At the r2SCAN+rVV10 level, defect chalcopyrite CdGa2Te4 (space group I-4) shows a static dielectric constant ε0 of 11.4. At the DFT-r2SCAN level, MgBeS2 (space group I-42d) shows a static dielectric constant ε0 of 7.2.